With DFT (PBEsol), we obtain for a neutral Ti vacancy in geikielite (MgTiO3) (R-3) (40-atom cell) a total magnetic moment per cell of 4.001 Bohr magnetons and a largest atomic spin magnetic moment of 0.574 Bohr magnetons.
With DFT (PBE), we obtain for the I$_{Te}$ defect in Te (#152) (on 1 of 27 sublattice sites) (remark: doubtful: the k-mesh, or the interpolation on it, may be too coarse) a substitutional energy of 0.02 eV.